formula	system	theory	remark	minimum segregation energy over all sites, relative to a substitutional site in bulk Ir (negative if bound) [eV]
Ti segregated at the Σ5 (210)[001] symmetric tilt grain boundary in fcc Ir	area per solute atom of 0.83 nm²	DFT (r2SCAN)	this method missed its lab check	-0.12